First-principles data

perovskite SrTaO2N (I4/mcm) by HSE06 + spin-orbit coupling => undoped Seebeck coefficient at 900 K -78 μV K⁻¹
LaCu2PuO2Se2 (P4mm) by DFT-r2SCAN => EFG V_zz (La) 5.90 ×10²¹ V/m², La quadrupolar asymmetry parameter η_Q 0.05, magnitude of C_Q(La) 29.4 MHz, highest-frequency La NQR line 6.30 MHz, EFG V_zz (Cu) 0.45 ×10²¹ V/m², Cu quadrupolar asymmetry parameter η_Q 0.94
BaHf2O5 (C2/m, no. 12), Al replacing Hf (AlHf), Wyckoff 4i, x = 0.29, y = 0, z = 0.13, growth conditions giving the defect its lowest formation energy by r2SCAN with HSE06 band edges => E_form at the VBM (q = 0) 1.27 eV, E_form at the VBM (q = -1) 2.22 eV
Au2Sn (I4/mmm), 197Au Mössbauer spectrum by DFT-r2SCAN => electric quadrupole splitting at the gold nucleus -1.74 mm/s, EFG V_zz (Au) -16.4 ×10²¹ V/m², Au quadrupolar asymmetry parameter η_Q 0.00
ZrMnAl (Imma) by DFT-r2SCAN => E_hull 26 meV/atom
Tl2AuCl4 (P4/mmm, no. 123), 197Au Mössbauer spectrum by r2SCAN+rVV10 => electric quadrupole splitting at the gold nucleus 2.36 mm/s, EFG V_zz (Au) 22.2 ×10²¹ V/m², Au quadrupolar asymmetry parameter η_Q 0.00
CuCrHfS4 (Imma, no. 74) by r2SCAN + spin-orbit coupling => m_orb(Cr) for M ∥ b -0.017 Bohr magnetons, orbital moment per Cr atom (M ∥ a) -0.018 Bohr magnetons
gamma-gallium selenide by r2SCAN + spin-orbit coupling => S_a (undoped, 600 K) -974 μV K⁻¹, Seebeck coefficient along c at zero doping and T = 600 K 523 μV K⁻¹
SrPtGe (P-6m2, no. 187) by DFT-r2SCAN => EFG V_zz (Pt) 22.1 ×10²¹ V/m², Pt quadrupolar asymmetry parameter η_Q 0.00
BaSrCu2Se2F2 (P4mm), Br on Se's site, site 1a at 0 0 0.5 by r2SCAN with HSE06 band edges => no-phonon line energy for hole trapping by the defect in charge state -1 1.63 eV, relaxation energy for hole capture in charge state -1 0.56 eV, ⟨ħω⟩ (h⁺ capture, initial q = -1) 18 meV, photoluminescence peak energy for radiative recombination of a valence-band hole with the defect in charge state -1 1.07 eV, emission FWHM at room temperature for hole capture in charge state -1 0.41 eV
CrPd8Pt2 (C2/m, no. 12) by r2SCAN + spin-orbit coupling => orbital moment μ_L of Cr for spins parallel to [−0.18 0 1] 0.035 Bohr magnetons, orbital moment μ_L of Pt for spins parallel to [−0.18 0 1] 0.132 Bohr magnetons, m_orb(Cr) for M ∥ b 0.035 Bohr magnetons, m_orb(Pt) for M ∥ b 0.123 Bohr magnetons
Fe2NiPt3 (P4/mmm, no. 123) by DFT-r2SCAN => EFG V_zz (Ni) 0.38 ×10²¹ V/m², magnitude of C_Q(Ni) 1.48 MHz, highest-frequency Ni NQR line 0.738 MHz
MgZrWO6 (P4_2nm, no. 102), calculated at 300 K by DFT-r2SCAN => percent of heat-carrying phonon scattering due to four-phonon processes 18, percentage contribution of tunneling to thermal conductivity 23
NiAs-type BaO (P63/mmc), S on O's site by r2SCAN with HSE06 band edges => transition level (2+/0) above E_v 0.87 eV
MnPdAs (Pnma, no. 62) by r2SCAN + spin-orbit coupling => magnetic anisotropy energy density 0.34 MJ/m³, magnetocrystalline anisotropy energy 0.10 meV per magnetic atom, magnetocrystalline anisotropy field μ₀H_A 0.88 T, magnetic hardness parameter √(K/(μ₀M_s²)) 0.67, upper limit of the energy product 189 kJ/m³
Ba2AuSb3 (Fmmm, no. 69) by r2SCAN+rVV10 => EFG V_zz (Au) 25.9 ×10²¹ V/m², Au quadrupolar asymmetry parameter η_Q 0.63, magnitude of C_Q(Au) 343 MHz, highest-frequency Au NQR line 183 MHz
Ge2SeS (Pmc21), Nd substitutional on Ge, site 2a at 0 0.11 0 by DFT-HSE06 (remark: 4f levels left out) => transition level (1+/1-) above E_v 1.14 eV, transition level (1+/1-) below E_c 0.42 eV
CuZn(OH)3Cl (P2_1/m, no. 11), calculated at 300 K by r2SCAN+rVV10 => median group velocity of heat-carrying phonons along the direction of lowest thermal conductivity 1.8 km s⁻¹, median lifetime of heat-carrying phonons along the direction of lowest thermal conductivity 20 ps
KFeIO6 (P312, no. 149) by DFT-r2SCAN => μ_0M_s 0.18 T
C14H12FNO2 (Pc) by r2SCAN+rVV10 shifted to the HSE06 gap => Abbe number V_d 11
Cs3AuPo (P63/m), 197Au Mössbauer spectrum by r2SCAN+rVV10 => electric quadrupole splitting at the gold nucleus -5.67 mm/s, EFG V_zz (Au) -53.5 ×10²¹ V/m², Au quadrupolar asymmetry parameter η_Q 0.00
SrSF (Cmce, no. 64) by DFT-r2SCAN => hole-polaron mass m_pol 2.6 m_0
Ra3Yb2O5Te (P4/mmm, no. 123) by DFT-r2SCAN => mean Bader basin volume V_Bader of Ra 28.4 Å3, mean Bader basin volume V_Bader of Yb 13.3 Å3, mean Bader basin volume V_Bader of O 15.6 Å3, mean Bader basin volume V_Bader of Te 47.7 Å3
TiPd2CuAu (P2_1/m, no. 11) by DFT-r2SCAN => EFG V_zz (Au) 6.32 ×10²¹ V/m², Au quadrupolar asymmetry parameter η_Q 0.69, magnitude of C_Q(Au) 83.5 MHz, highest-frequency Au NQR line 45.0 MHz
Zr3Rh2AuZn3 (P-62m, no. 189) by DFT-r2SCAN => EFG V_zz (Au) 21.2 ×10²¹ V/m², Au quadrupolar asymmetry parameter η_Q 0.00, magnitude of C_Q(Au) 281 MHz, highest-frequency Au NQR line 140 MHz
Y2AuAl8 (P4/mmm) by DFT-r2SCAN => EFG V_zz (Au) 8.83 ×10²¹ V/m², Au quadrupolar asymmetry parameter η_Q 0.00, magnitude of C_Q(Au) 117 MHz, highest-frequency Au NQR line 58.4 MHz
MnCo5 (C2/m, no. 12) by r2SCAN + spin-orbit coupling => m_orb(Mn) for M ∥ b 0.020 Bohr magnetons, orbital moment μ_L of Mn for spins parallel to [0.20 0 1] 0.016 Bohr magnetons
Be2PN3 (Cmc2_1, no. 36) by DFT-r2SCAN => upper limit of the energy barrier to polarisation reversal 303 meV/atom, polar well depth ΔE per atom (upper bound) 203 meV/atom, upper limit of the intrinsic coercive field 104 MV/cm, E_nonpolar − E_polar 203 meV/atom
rhombohedral lanthanum aluminate (R-3c, no. 167), Sr–Mg complex (SrLa–MgAl) by PBE0 (remark: the host may rearrange around Mg_Al–Sr_La(+2); the host may rearrange around Mg_Al–Sr_La(+1); a level of Mg_Al–Sr_La may be missing) => double donor level (2+/1+) above E_v 0.49 eV
CTGS (P321, no. 150) by DFT-r2SCAN => electron-polaron mass m_pol 2.7 m_0
cubic scandium fluoride, Hf replacing Sc (HfSc), under the most favorable growth conditions for the defect by r2SCAN with HSE06 band edges (remark: further charges may be stable) => E_form at the VBM (q = +1) -6.92 eV, E_form at the VBM (q = 0) 0.55 eV
Na3PtH4 (Cmcm, no. 63) by DFT-r2SCAN => EFG V_zz (Pt) 29.1 ×10²¹ V/m², Pt quadrupolar asymmetry parameter η_Q 0.01